{"compound": "LaNi₂Rh₂Sm", "space_group": "Imm2", "method": "PET-OMat-S (machine-learned potential)", "remark": "without LO-TO splitting", "highest Γ-point phonon frequency [cm-1]": 236}
{"compound": "CaHfNi₁₀", "space_group": "P6/mmm", "method": "vdW-DF2", "remark": "doubtful: it includes the strain energy of another functional's geometry", "formation energy from the elements [eV per atom]": -0.16}
{"compound": "ScCu2", "space_group": "I4/mmm", "system": "at 15 GPa", "method": "PBEsol", "cell parameter a [Å]": 3.135, "lattice constant c [Å]": 8.019, "crystallographic density Dx [g cm⁻³]": 7.252, "mean nearest-neighbour distance [Å]": 2.552, "shortest Sc nearest-neighbour distance [Å]": 2.608, "longest Sc bond length in the first coordination shell [Å]": 2.622}
{"compound": "anatase-type O₂Zr", "system": "-3% biaxial strain in the (110) plane", "method": "PBEsol", "out-of-plane strain ε⊥ for the (110) orientation [%]": 3.834}
{"compound": "Ge₅Hf₃Sn₂", "space_group": "R3m", "method": "PET-OMAD-S (machine-learned potential)", "formation energy from the elements [eV per atom]": 0.29}
{"compound": "Bi₃Hg", "space_group": "I4/mmm", "method": "vdW-DF-cx", "remark": "doubtful", "electronic density of states near the Fermi level (within about 0.2 eV) [states/eV per atom]": 0.507}
{"compound": "LiInOTe", "space_group": "Pmm2", "system": "-0.8% biaxial strain in the (001) plane", "method": "r2SCAN", "electronic density of states near the Fermi level (within about 0.2 eV) [states/eV per atom]": 0.203, "average vF [10⁵ m/s]": 4.784}
{"compound": "Sr2NCl", "space_group": "R-3m", "method": "PBE+D3(BJ)", "formation energy from the elements [eV per atom]": -1.59}